| Compound | Case | Functional | Remark | Internuclear distance of the indium-hydrogen bond [Å] | Minimum bond distance r_min(In–Cl) [Å] | d_max(In–Cl) [Å] | z − z(top heavy atom of the adsorbate-free surface) [Å] |
|---|---|---|---|---|---|---|---|
| H/Si(100)-(2×1) (1 ML, one H per dimer atom) | In atom (bonded to H and 3 Cl) of intact adsorbed InCl3, surface concentration Γ = 0.85 nm⁻² | r2SCAN+rVV10 | at best metastable, as a reacted form is lower | 2.00 | 2.31 | 2.33 | 2.8 |